Calculations on DyRu2B (Pnma) with r²SCAN+DMFT at 600 K with a fixed double counting (remark: with mostly assumed scattering) yield a thermoelectric power factor S²σ of the paramagnetic phase at 600 K from DMFT of 0.0 μW/(cm K²) and a paramagnetic-state electron thermal conductivity at 600 K from dynamical mean-field theory of 12.5 W/m·K.